bare TiO$_{2}$(110) (rutile), reaction N2H4 → NHNH2* + H* (dissociative adsorption), in-plane supercell area 1.15 nm² by RPBE//r2SCAN+rVV10 (remark: not checked against measurements; sensitive to the slab's thickness) -> E$_{ads}$ of the unreacted molecule (negative = bound) -0.77 eV, energy of reaction, from isolated reactants to product -0.18 eV
amorphous In-Ga-Zn oxide (In:Ga:Zn = 1:1:2), O atom (bonded to 3 Zn; to 1 In and 3 Zn without the defect; 3.46 Å from the defect) at an O vacancy (charge +2; the missing O was bonded to 1 Ga and 3 Zn; nearest metals Zn at 2.2 Å, Zn at 2.3 Å, Zn at 2.3 Å, Ga at 2.7 Å and Zn at 3.2 Å) by r2SCAN (remark: not checked against measurements; a learned potential made the glass; without the cell's charged background, about 0.2 eV higher per unit of positive charge; with the core hole its sign may differ) -> initial-state chemical shift of the O 1s binding energy from its mean in the defect-free film -0.28 eV, initial-state O 1s core-level shift (CLS) from the same atom's binding energy in the pristine structure 0.00 eV